DFT results

We ran RPBE//rev-vdW-DF2 on the reaction Mo(cyclo[CCHCHCHCH])(Cp)* → Mo(Cp)* + cyclo[CCHCHCHCH]* on Mo(321) (remark: this method puts whole depositions too far uphill) and found that its ΔE_rxn (species adsorbed separately) is 0.07 eV.

When the reaction Cl* + PH3 → PH2* + HCl on Si(100)-(2×1), with one Cl on each dimer atom (1.18 nm² cell) is calculated with r2SCAN+rVV10 (remark: not checked against measurements; the gaseous product is hardly bound there), the reaction energy with the products still adsorbed, referenced to the separated reactants is 0.69 eV.

When the reaction Ru(tmm)(CO)3 → C7H5O3Ru* + H* (by C-H scission; Ru(tmm)(CO)3 = tricarbonyl(trimethylenemethane)ruthenium) at a full inhibitor layer of methanethiol (bound by MeSH → CH3S* + ½ H2; 6.3 per nm²) on clean (0001) surface of ruthenium (1.57 nm² periodic slab model) is calculated with optB88-vdW//r2SCAN+rVV10 (remark: not checked against measurements; the inhibitors move aside, over an unknown barrier), the reaction energy with the products still adsorbed, referenced to the separated reactants is 1.10 eV.

We ran rev-vdW-DF2 on CHCH2CHC(a) → CCH2CHC(a) + H(a) on the Rh(211) facet (remark: not checked against measurements) and found that its ΔE_rxn (species adsorbed separately) is -0.42 eV.

We ran r2SCAN+rVV10//rev-vdW-DF2 on the elementary step SiClN(CH3)2* → SiN(CH3)2* + Cl* over the silicon-terminated (021) facet of C49-phase TiSi2 (axis convention a < c < b) (remark: not checked against measurements) and found that its ΔE_rxn (species adsorbed separately) is -0.52 eV.

We ran ωB97M-V//r2SCAN+rVV10 on the reaction GeH4 → GeH3* + H* (with the H going to the surface's N or O, opening one of the surface's Si-N bonds) on amorphous Si2N2O with 1.7 NH2, 3.4 OH and 3.4 NH per nm² (1.18 nm² cell) (remark: not checked against measurements; its edge-sharing tetrahedra may be unusually reactive; one patch of a glass that a learned potential made; the slab has a lower form) and found that its reaction energy with the products still adsorbed, referenced to the separated reactants is -0.14 eV.

We ran HSE06-D3(BJ)//r2SCAN+rVV10 on the reaction O-H* + PCl3 → O-PCl2* + HCl on amorphous Al2O3 with 7.2 OH per nm² (1.11 nm² cell) (remark: not checked against measurements; one patch of a glass that a learned potential made; other bonds change too; the slab has a lower form) and found that its reaction energy with the products still adsorbed, referenced to the separated reactants is -1.78 eV, its E(separated products) − E(separated reactants) is -1.27 eV and its E_des of the gaseous product is 0.51 eV.

We ran r2SCAN+rVV10//rev-vdW-DF2 on Ni(CO)4* → Ni(CO)3* + CO* on Si-terminated NiSi2(111) (remark: this method puts whole depositions too far uphill) and found that its ΔE_rxn (species adsorbed separately) is -0.22 eV.

We ran r2SCAN+rVV10//rev-vdW-DF2 on CH2C(CH)OH(a) → CH2C(CH)O(a) + H(a) on the Cu(111) facet (remark: not checked against measurements) and found that its ΔE_rxn (species adsorbed separately) is 0.26 eV.

We ran r2SCAN+rVV10//rev-vdW-DF2 on Al(CH3)Cl2* → Al(CH3)Cl* + Cl* on the Al-terminated RuAl(100) surface (remark: this method puts whole depositions too far uphill) and found that its ΔE_rxn (species adsorbed separately) is 0.62 eV.

When the surface step CCH2CH2C* + O* → CCH2CHC* + OH* on the (211) face of iridium is calculated with rev-vdW-DF2 (remark: not checked against measurements), the ΔE_rxn (species adsorbed separately) is 0.23 eV.

When the reaction H* + H* → H2(g) (recombinative desorption) at the two atoms of one dimer (Si-H and Ge-H) on 2×1-reconstructed Si(001), otherwise Cl-terminated (2.36 nm² simulation cell) is calculated with r2SCAN+rVV10 (remark: not checked against measurements; other bonds change too; the surface rearranged as it relaxed), the ΔE to the non-interacting products (reaction energy) is 1.88 eV, the reaction energy, final state = products on the surface before desorption is 1.79 eV and the desorption energy of the gas-phase product is 0.09 eV.